Within HSE06 on r2SCAN geometries, substitutional Re on the Si site at the interstitial-type Frank partial dislocation in silicon (#227) (Burgers vector 1/3⟨111⟩, line along ⟨110⟩, fault plane (111), core structure: 5/7 ring, with every atom fourfold, one defect per 15.4 Å of line) (remark: the same calculation in r2SCAN missed its lab check) is found to have a defect–dislocation binding energy for q = -1, positive for attraction of 1.48 eV and a defect–dislocation binding energy for q = 0, positive for attraction of 1.42 eV.
As-site Sb at the 30° Ga-core Shockley partial in gallium arsenide (#216) (Burgers vector 1/6⟨112⟩, line along ⟨110⟩, glide plane (111), core structure: glide set, with its core atoms paired along the line, one defect per 16.0 Å of line) was studied in HSE06 on r2SCAN geometries (remark: the same calculation in r2SCAN missed its lab check in Si), where its defect–dislocation binding energy for q = 0, positive for attraction equals 0.24 eV.
Within dielectric-dependent r2SCAN hybrid on r2SCAN geometries, He_i at the 90° C-core Shockley partial in silicon carbide (#216) (Burgers vector 1/6⟨112⟩, line along ⟨110⟩, glide plane (111), core structure: glide set, with the double-period reconstruction, one defect per 12.3 Å of line) (remark: the same calculation in r2SCAN missed its lab check in Si) is found to have a defect–dislocation binding energy for q = 0, positive for attraction of 1.18 eV.
Within HSE06 on r2SCAN geometries, Cr_Al at a c-type screw threading dislocation in aluminum nitride (#186) (b = [0001], line direction [0001], lowest-energy core found, one defect every 10.0 Å along the line) (remark: the same calculation in r2SCAN missed its lab check in Si) is found to have a defect–dislocation interaction energy, attraction counted as positive, Fermi energy 1.8 eV above the valence band edge of 1.33 eV and a defect–dislocation interaction energy, attraction counted as positive, Fermi energy 3.94 eV above the valence band edge of 2.96 eV.
Interstitial Be at the threading edge (a-type) dislocation in GaN (P63mc) (Burgers vector 1/3⟨11-20⟩, line along [0001], glide plane (1-100), core structure: 8 ring, one defect per 10.4 Å of line) was studied in r²SCAN (remark: this method missed its lab check in Si; the clean core has a lower form, which was corrected for; the core shifts or is rebuilt, so it depends on the defects' spacing), where its defect–dislocation interaction energy at EF = Eg/2 above the VBM, attraction counted as positive, charge 0 at the core and +2 in bulk equals 4.39 eV and its defect–dislocation binding energy for q = +2, positive for attraction equals 3.26 eV.
Within r²SCAN, the Te vacancy at the Te-core 30° Shockley partial in cadmium telluride (#216) (Burgers vector 1/6⟨112⟩, line direction ⟨110⟩, glide plane (111), lowest-energy core found, one defect per 18.5 Å of line) (remark: this method missed its lab check in Si; includes the potential of a charged line, which depends on the cell) is found to have a defect–dislocation interaction energy, attraction counted as positive, Fermi energy 0.51 eV above the valence band edge of 1.66 eV and a defect–dislocation interaction energy, attraction counted as positive, Fermi energy 1.12 eV above the valence band edge of 0.98 eV.
Carbon interstitial at the 90° Shockley partial in germanium (#227) (Burgers vector 1/6⟨112⟩, line along ⟨110⟩, glide plane (111), core structure: glide set, with the double-period reconstruction, one defect per 16.1 Å of line) was studied in HSE06 on r2SCAN geometries (remark: the same calculation in r2SCAN missed its lab check in Si; the core shifts or is rebuilt, so it depends on the defects' spacing; an electronic state is unsure), where its defect–dislocation binding energy for q = 0, positive for attraction equals 2.01 eV.
Ni_Ta at the 1/2⟨111⟩ screw dislocation in tantalum (#229) (b = 1/2⟨111⟩, line direction ⟨111⟩, defect spacing of 8.5 Å along the line) was studied in r2SCAN on PBEsol geometries (remark: this method missed its lab check), where its defect–dislocation binding energy, positive for attraction equals 0.16 eV.
Interstitial Li at the P core of the 60° perfect dislocation in indium phosphide (#216) (Burgers vector 1/2⟨110⟩, line along ⟨110⟩, glide plane (111), core structure: glide set, with a 5/7 ring and a single period, one defect per 16.7 Å of line) was studied in HSE06 on r2SCAN geometries (remark: the same calculation in r2SCAN missed its lab check in Si; includes the potential of a charged line, which depends on the cell), where its defect–dislocation interaction energy, attraction counted as positive, Fermi energy 0.81 eV above the valence band edge equals 0.53 eV and its defect–dislocation interaction energy, attraction counted as positive, Fermi energy 1.2 eV above the valence band edge equals 0.53 eV.
Interstitial Li at the P core of the 60° perfect dislocation in gallium phosphide (#216) (Burgers vector 1/2⟨110⟩, line along ⟨110⟩, glide plane (111), core structure: glide set, with a 5/7 ring and a single period, one defect per 15.4 Å of line) was studied in r²SCAN (remark: this method missed its lab check in Si; includes the potential of a charged line, which depends on the cell), where its defect–dislocation interaction energy, attraction counted as positive, Fermi energy 0.38 eV above the valence band edge equals 0.78 eV and its defect–dislocation interaction energy, attraction counted as positive, Fermi energy 1.11 eV above the valence band edge equals 0.78 eV.
Within RPBE on PBEsol geometries, substitutional Hf on the W site at the 1/2⟨111⟩ 71° mixed dislocation in tungsten (#229) (dislocation with b = 1/2⟨111⟩ lying along ⟨111⟩ in the (110) slip plane, defect–image distance 8.2 Å along the line) (remark: the same calculation in r2SCAN missed its lab check) is found to have a defect–dislocation binding energy, positive for attraction of 0.73 eV.